Calculated properties

CuAl2-type Ta2Ni
functional: DFT (PBEsol)
ΔH_f: -0.24 eV/atom

SrNiSn (space group C2/m)
functional: SevenNet-0 (machine-learned potential)
ΔH_f: -0.48 eV/atom

TaNbN2 (space group Pmma), SL with (m, n) = (1, 1)
functional: DFT (PBEsol)
ΔH_f: -1.29 eV/atom

Mn2Pd4SiGe (space group Amm2), SL with (m, n) = (1, 1)
functional: MACE-MPA-0 (machine-learned potential)
ΔH_f: -0.40 eV/atom

LaAg2AlIn (space group P4/mmm), SL with (m, n) = (2, 2)
functional: DFT (r2SCAN)
ΔH_f: -0.38 eV/atom

HgCdSe2 (space group I-42d)
functional: BLYP
ΔH_f: -0.55 eV/atom

NiAs-type IrSn (space group P63/mmc)
functional: DFT (PBEsol)
ΔH_f: -0.23 eV/atom

TaSbRh6 (space group P4/mmm), SL with (m, n) = (2, 2)
functional: OFR2
remark: doubtful: it includes the strain energy of another functional's geometry
ΔH_f: -0.43 eV/atom

Pb2CdSnSe2S2 (space group Pm), 1 + 1 superlattice
functional: DFT (r2SCAN)
ΔH_f: -0.59 eV/atom

IrPtSi2 (space group Pmc21), SL with (m, n) = (1, 1)
functional: hybrid DFT (HSE06)
ΔH_f: -0.90 eV/atom

Ti2CrWMn2 (space group P4mm), 1 + 1 superlattice
functional: optB86b-vdW
ΔH_f: -0.17 eV/atom

Cu3Ni3C2 (space group R32), SL with (m, n) = (1, 1)
functional: PET-OMat-S (machine-learned potential)
ΔH_f: 0.28 eV/atom

CaPbTl2Se2Br2 (space group R3m), 2 + 2 superlattice
functional: rev-vdW-DF2
ΔH_f: -1.14 eV/atom

L10 NiFe (space group P4/mmm)
functional: PET-OMat-S (machine-learned potential)
ΔH_f: -0.06 eV/atom

VCrW6 (space group Pmmn), SL with (m, n) = (2, 2)
functional: SevenNet-0 (machine-learned potential)
ΔH_f: -0.10 eV/atom

Mg5Cd5Y2 (space group Pmma), SL with (m, n) = (2, 2)
functional: vdW-DF2
remark: doubtful: it includes the strain energy of another functional's geometry
ΔH_f: -0.10 eV/atom

In4AlBP2Bi4 (space group C222), 1 + 1 superlattice
functional: vdW-DF-cx
remark: doubtful: it includes the strain energy of another functional's geometry
ΔH_f: 0.19 eV/atom

CaCdSi2O6 (space group P4/mmm), SL with (m, n) = (2, 2)
functional: DFT (LDA)
remark: doubtful: it includes the strain energy of another functional's geometry
ΔH_f: -2.75 eV/atom

RhAuCd2In2 (space group P4/mmm), SL with (m, n) = (2, 2)
functional: DFT (PBEsol)
ΔH_f: -0.16 eV/atom

Mo2IrCo (space group P4/mmm)
functional: r2SCAN+rVV10
remark: doubtful: it includes the strain energy of another functional's geometry
ΔH_f: -0.08 eV/atom

Mg2SiGeO6 (space group C2/m), SL with (m, n) = (1, 1)
functional: DFT (PBEsol)
ΔH_f: -2.44 eV/atom

ZnHgAs2P2 (space group R3m), SL with (m, n) = (2, 2)
functional: hybrid DFT (HSE06)
remark: doubtful: it includes the strain energy of another functional's geometry
ΔH_f: 0.17 eV/atom

ErPS4 (space group I41/amd)
functional: SevenNet-l3i5 (machine-learned potential)
ΔH_f: -0.92 eV/atom

InS (space group Fm-3m)
functional: DFT (PBEsol)
ΔH_f: -0.47 eV/atom
measured: InS (Pnnm): formation enthalpy -138.1 kJ/mol (298.15 K)